TiN (space group Fm-3m), in biaxial tension in (110), equal strains in the plane, free along its normal / DFT-r2SCAN (remark: run without spin, though a magnetic state lies lower at the highest stress; past the first instability in r2SCAN) / stored elastic energy when biaxially strained by 22%: 1151.2 meV per atom / stored elastic energy when biaxially strained by 24%: 1315.0 meV per atom / stored elastic energy when biaxially strained by 26%: 1479.1 meV per atom / stored elastic energy when biaxially strained by 28%: 1641.6 meV per atom
acetic acid adsorbed on bare C54-TiSi2(001), coverage 0.64 per nm², intact / optB88-vdW (remark: not checked against measurements; the thin slab distorts; the surface is metastable, as it has a lower form) / E_slab+ads − E_slab − E_ads,free: -2.10 eV
gas-phase cleavage of the parent ion PtOF2⁺ into the fragment ion PtF2⁺ and atomic O / ωB97M-V//ωB97X-D3(BJ) (remark: not checked against measurements) / D(0 K): 2.62 eV
a-InGaZnO4 (cooling rate 270 K/ps), Zn atom (bonded to 4 O; 3.78 Å from the defect) at an O vacancy holding one H (charge -1; as H on metal; the missing O was bonded to 2 In and 1 Ga; nearest metals Ga at 1.6 Å, In at 2.1 Å, In at 2.7 Å, Ga at 3.5 Å and Ga at 3.6 Å) / DFT-r2SCAN (remark: not checked against measurements; a learned potential made the glass; it may ionize in a larger cell; metals trap two of the electrons, and in HSE06 such forms are almost never as stable as charge +1; without the cell's charged background, about 0.2 eV higher per unit of positive charge; with the core hole its sign may differ) / Zn 1s XPS binding energy shift (initial-state approximation) referenced to the mean of all Zn sites in the defect-free film: 0.24 eV / Zn 1s BE shift (initial state only, same atom, defective minus pristine): -0.02 eV
c-BN, Sb replacing B, charge +1, 1 unpaired electron / DFT-PBEsol (remark: from a small supercell, whose images affect the defect strongly) / interatomic separation r(Sb-N) for the 3 N atoms closest to Sb: 1.91 Å / Sb–N bond-stretching stiffness for each of the 3 N atoms closest to Sb: 26.3 eV/Å² / 4th shortest Sb–N interatomic distance: 1.93 Å / k_stretch(Sb–N) for the 4th nearest N: 28.0 eV/Å²
4H-SiC (space group P63mc), Pt replacing Si, on the hexagonal site of Si, net spin 1 μB at charge +1 and 2 μB at charge 0 / HISS (remark: the spin is unsure) / mass-weighted lattice relaxation ΔQ between the +1 and 0 charge states: 0.85 amu^½ Å / maximum atomic displacement between charge states +1 and 0: 0.08 Å
clean Ru(0001), reaction Mo(PhEt)2 → C16H19Mo* + H* (by C-H scission; Mo(PhEt)2 = bis(ethylbenzene)molybdenum), 1.01 nm² cell / optB88-vdW//r2SCAN+rVV10 (remark: r2SCAN+rVV10 missed its lab check on barriers; a structure isn't fully relaxed; crowded by its periodic images) / transition-state level, with the zero of energy at the separated reactants: -2.48 eV
monoclinic HfO2(010) between TiN(001) electrodes with 3.7 more O per nm², O atom (bonded to 4 Hf at 2.09 to 2.50 Å; 4.6 Å into the monoclinic HfO2(010) from the electrode's outer plane) in a stack / PBEsol ΔSCF on r2SCAN geometries (remark: atoms' shifts narrowly missed their lab check; one small model of the interface; the oxide's binding energies are probably too high) / oxygen 1s photoelectron binding energy E_b below the Fermi level, calibrated to one experimental reference line: 530.97 eV
amorphous Si3N4 with 4.3 NH2 and 4.3 NH per nm², reaction [C2F3O2]* + HfCp(NMe2)3 → NMe2* + [C2F3O2]Hf(C5H5)(NMe2)2 (HfCp(NMe2)3 = (cyclopentadienyl)tris(dimethylamido)hafnium) at a full inhibitor layer of CF3COOH (bound by CF3COOH + NH2* → C2O2F3* + NH3; 3.4 per nm²), less one molecule per cell,, 1.16 nm² cell / rev-vdW-DF2//r2SCAN+rVV10 (remark: not checked against measurements; its edge-sharing tetrahedra may be unusually reactive; one patch of a glass that a learned potential made; the slab has a lower form) / reaction energy with the products still adsorbed, referenced to the separated reactants: -1.28 eV / reaction energy including product desorption, relative to the separated reactants: -0.65 eV
step in which adsorbed CH2C(O)CHC and adsorbed O react to give adsorbed CHC(O)CHC and adsorbed OH on Mo(110) / rev-vdW-DF2 (remark: not checked against measurements) / reaction energy with each species adsorbed separately: 1.13 eV
c-Si, Cl substitutional, net spin 0 μB at charge +1 and 1 μB at charge 0 / HISS (remark: the spin is unsure; may be a broken-symmetry spin state; such values missed their lab check) / vertical photoluminescence energy for electron capture at charge +1: 0.30 eV / vertical photoionisation energy for electron release from charge state 0: 0.79 eV / vertical emission energy for radiative hole capture at charge state 0: 0.63 eV / vertical absorption energy for exciting a valence band electron to the defect at charge +1: 1.13 eV
non-crystalline In–Ga–Zn oxide with [In]:[Ga]:[Zn] = 1:2:1, Ga atom (neighbours O at 1.84, 1.86, 1.97 and 2.06 Å; H at 1.66 Å; nearest metal In at 3.20 Å; 1.66 Å from the defect) at an O vacancy holding one H (charge -1; as H on metal; the missing O was bonded to 1 In, 2 Ga and 1 Zn; nearest metals Ga at 1.8 Å, In at 2.0 Å, In at 2.2 Å, Zn at 2.5 Å and In at 3.2 Å) / HSE06 ΔSCF on r2SCAN geometries (remark: not checked against measurements; a learned potential made the glass; the structure isn't a minimum in HSE06; metals trap two of the electrons, and in HSE06 such forms are almost never as stable as charge +1; without the cell's charged background, about 0.2 eV higher per unit of positive charge) / Ga 2p chemical shift in binding energy, referenced to the average of all Ga sites in the defect-free film: -0.39 eV
electron-induced heterolytic cleavage of gas-phase Cu(OAc) into the Cu cation and the OAc anion / CCSD(T)//ωB97X-D3(BJ) (remark: not checked against measurements) / reaction threshold energy from thermochemistry at 0 K: 8.18 eV
a-HfO2 with 6.7 F/nm², reaction HfH* + 3 F* → Hf vacancy + HfHF3(g) at a top Hf atom (originally bonded to 5 F and 1 O), 1.19 nm² cell / ωB97M-V//r2SCAN+rVV10 (remark: not checked against measurements; one patch of a glass that a learned potential made; the surface is metastable, as it has a lower form) / etch product desorption energy: 4.44 eV
CrBr + O⁻ channel of DEA to gaseous CrOBr / ωB97M-V//ωB97X-D3(BJ) (remark: not checked against measurements; unsure, as CCSD(T) disagrees) / reaction threshold energy from thermochemistry at 0 K: 3.11 eV
amorphous In-Ga-Zn oxide (In:Ga:Zn = 2:3:1), O atom (bonded to 2 Ga at 1.77 to 1.78 Å), defect-free, quenched sample 1 / HSE06 on r2SCAN geometries (remark: such values missed their lab check; a learned potential made the glass) / ¹⁷O C_Q: -5.32 MHz
amorphous Al2O3 surface bearing 7.2 OH groups per nm², reaction CH3O3S* + H2 → MeSO3H + H* at a full inhibitor layer of methanesulfonic acid (bound by MeSO3H + OH* → CH3SO3* + H2O; 3.6 per nm²), 1.11 nm² cell, gas at 10 Pa / transition-state theory on HSE06-D3(BJ)//r2SCAN+rVV10 (remark: r2SCAN+rVV10 missed its lab check on layers' densities and losses; one patch of a glass that a learned potential made; the reference surface relaxed to a lower form; the slab has a lower form) / E_a,des of the gaseous product at 250 °C (Arrhenius): 1.26 eV / base-10 logarithm of the product desorption rate constant in s⁻¹ at 250 °C: 5.8
perovskite SrTiO3:Mg,La (1 Mg_Ti + 2 La_Sr per 4 f.u.), lowest arrangement found, stress-free, space group P1, pseudocubic axes a ≤ b ≤ c / PBEsol on r2SCAN+rVV10 geometries (remark: not checked against measurements) / average Born effective charge of Ti along the a axis: 5.97 e / average Z*_bb(Ti): 5.95 e / mean titanium Born dynamical charge along c: 6.12 e / average Born effective charge of Mg along the a axis: 2.50 e / average Z*_bb(Mg): 2.62 e / mean magnesium Born dynamical charge along c: 2.48 e
α-quartz SiO2 (space group P3221), N on O's site next to interstitial F, charge +1, spin 1/2, about C1 symmetry, nucleus: N with 1 F at 1.33 Å and 2 Si at 1.84 to 1.85 Å, part of the defect and with the most spin / PBEsol on HSE06 geometries / ¹⁴N isotropic hyperfine coupling constant: 21.1 MHz / ¹⁴N dipolar HFCC A_dip (A∥ = A_iso + 2A_dip): 36.2 MHz / integrated spin magnetization in the atom's Voronoi volume: 0.669 electrons
AlN (wurtzite), Ga content 8.33% and Y content 8.33% of cation sites, stress-free, one quasi-random Al40Ga4Y4N48 cell, single domain / DFT-PBEsol (remark: not checked against measurements) / piezoelectric coefficient e33: 1.63 C/m2 / piezoelectric coefficient e31: -0.63 C/m2 / piezoelectric coefficient e15: -0.39 C/m2 / e31,f: -1.22 C/m2
dissociative ionization of gas-phase SeO2F2 by electron impact to give SeOF2⁺ + O + 2e⁻ / r2SCAN-D4//ωB97X-D3(BJ) (remark: not checked against measurements) / reaction threshold energy from thermochemistry at 0 K: 14.01 eV
Ir (space group Fm-3m), iridium divacancy / DFT-r2SCAN (remark: not checked against measurements) / ΔV_m: 0.6 Å^3 / Vineyard attempt frequency: 25 THz / absolute value of the saddle-point imaginary phonon frequency: 0.7 THz
TiRuSi (space group Pnma), r2SCAN structure, axes b < a < c / HSE06 + Boltzmann transport with a constant mean free path (remark: not checked against measurements; its Fermi surface is small, so slight doping could change this greatly) / orbital contribution to the transverse MR ratio (3-axis avg., B·λ = 100 T·nm): 2.5 % / orbital contribution to the transverse MR ratio (3-axis avg., B·λ = 1000 T·nm): 130 % / orbital Δρ/ρ (B ∥ I, three-axis average, Bℓ = 100 T nm): 0.46 % / orbital Δρ/ρ (B ∥ I, three-axis average, Bℓ = 1000 T nm): 7.9 %
gas-phase ion-pair formation e⁻ + RuCp → Ru⁺ + Cp⁻ + e⁻ / PBE0-D3(BJ)//ωB97X-D3(BJ) (remark: not checked against measurements; an atom's spin-orbit lowering may be too small) / reaction threshold energy from thermochemistry at 0 K: 8.66 eV